Compound, Symmetry, Method, Result
alpha-Ga4GeO8, C2/m, ensemble Monte Carlo (on r2SCAN's valleys corrected by HSE06), electron drift velocity reduction from E_peak to 2E_peak 32 %; electron peak velocity v_peak 2.59 10⁷ cm/s; E-field to attain 90% of max. electron velocity 370 kV/cm; electron drift mobility in the field direction from Monte Carlo simulation 280 cm² V⁻¹ s⁻¹; electron peak-velocity field 490 kV/cm; mean electron energy ⟨E⟩ (F = 300 kV/cm) 0.137 eV
RhLi₃H₄, "Cmcm, #63", HSE, "ω_max(Γ) in HSE06 without LO-TO splitting 1904 1/cm; IR intensity of the strongest mode (HSE06) 1909 km/mol per formula unit; ΣI_IR/V (all modes, HSE06) 79.73 km/mol per Å³; fraction of the total IR intensity in the strongest line (HSE06) 33 %; HSE06 frequency of the most intense IR mode 1565 1/cm"